Computed values

Within PBEsol, FrGaS2 (C2/c) is found to have a ΔHf of -1.0 eV atom⁻¹. Within PET-OMat-S (machine-learned potential), C2HfSi (P63mc) is found to have a ΔHf of -0.1 eV atom⁻¹. Br6Na3Sm (R-3) was studied in r2SCAN, where its ΔHf equals -2.0 eV atom⁻¹. Within revTPSS, PbS (P63/mmc) (remark: doubtful: it includes the strain energy of another functional's geometry) is found to have a ΔHf of -0.5 eV atom⁻¹. In the lab, PbS (Fm-3m) shows a formation enthalpy of -100.4 kJ/mol (298 K). A 2D form of Al3B5N5P3 (Cm) (1 ML) was studied in rVV10, where its ΔHf equals -0.6 eV atom⁻¹. TaTiWMo5 (P42/mmc) was studied in rev-vdW-DF2 (remark: doubtful: it includes the strain energy of another functional's geometry), where its ΔHf equals -0.1 eV atom⁻¹. Within r2SCAN, O2Zr (C2/m) is found to have a ΔHf of -3.6 eV atom⁻¹. In experiments on O2Zr (monoclinic, P21/c), the formation enthalpy is -3.737 eV/atom (298 K). Within SG4, Mg2Ag3PdZn2 (Fmmm) is found to have a ΔHf of -0.3 eV atom⁻¹. Within MS-PBEl, AsFeMn (F-43m) (remark: doubtful: it includes the strain energy of another functional's geometry) is found to have a ΔHf of -0.1 eV atom⁻¹. Within GAM, ordered LaSe0.75S1.25 (P1) is found to have a ΔHf of -1.5 eV atom⁻¹. Se4SnZr (P2/c) was studied in r2SCAN (remark: doubtful: it includes the strain energy of another functional's geometry), where its ΔHf equals -1.0 eV atom⁻¹. FeNi6 (Immm) was studied in SevenNet-0 (machine-learned potential), where its ΔHf equals 0.0 eV atom⁻¹.